[LAK ΔSCF on r2SCAN geometries] amorphous SiO2 between TaN(001) electrodes with 4.0 more O per nm², Ta atom (bonded to 6 N at 2.13 to 2.35 Å; 1.9 Å into the electrode from the electrode's outer plane) in a stack (remark: atoms' shifts narrowly missed their lab check; one small model of the interface): Ta 4f binding energy relative to gas-phase TaF₅ (solid referenced to the Fermi level, gas to the vacuum level) = -12.02 eV, Ta 4f binding energy shift relative to the average peak position in the electrode interior = -0.29 eV
[LAK ΔSCF on r2SCAN geometries] TaN(001)/amorphous HfO₂/TaN(001) with an excess of 4.8 O atoms nm⁻², Ta atom (bonded to 6 N at 2.20 to 2.28 Å; 4.4 Å into the electrode from the electrode's outer plane) in a stack (remark: atoms' shifts narrowly missed their lab check; one small model of the interface; the stack has a lower, rebuilt form): Ta 4f binding energy relative to gas-phase TaF₅ (solid referenced to the Fermi level, gas to the vacuum level) = -11.80 eV, Ta 4f binding energy shift relative to the average peak position in the electrode interior = -0.02 eV